DFT results

Within r2SCAN+rVV10, a loss peak (mostly the O-H stretch of OH bonded to Hf; the lower in wavenumber of 2 such) in the infrared difference spectrum (after less before, reacting groups only, field normal to the surface, 20 cm-1 line width) of the step Hf-O-H* + AlMe3 → Hf-O-AlMe2* + CH4 (earlier: HfCl4 binds at O-H and loses Cl as HCl, then H2O replaces the grafted group's Cl with OH, releasing HCl (three times)) on SiO$_2$(101) (α-cristobalite, 4.9 single silanols/nm²) (1.6 nm² cell) (remark: such values missed their lab check in r2SCAN+rVV10; the product may have lower forms) is found to have a harmonic frequency of 3807 cm-1.